{"formula": "Si", "case": "Cr on a lattice site, charge -1, spin 3/2, about C3v symmetry", "xc": "r²SCAN on HSE06 geometries", "total chromium spin population [electrons]": 3.28, "total silicon spin population [electrons]": -0.28}